crystal & space group & case & functional & length of lattice vector c [angstrom] & density ρ [g cm⁻³] & average nearest-neighbour interatomic distance [angstrom] & d$_{min}$(Ti–first shell) [angstrom] & longest Ti bond length in the first coordination shell [angstrom] & strain component in the direction normal to (100) [%] \\
\hline
TiMoRu2 & P4/mmm & -1.6% biaxial strain in the (100) plane & r2SCAN & 6.443 & 10.05 & 2.620 & 2.587 & 2.587 & 1.396 \\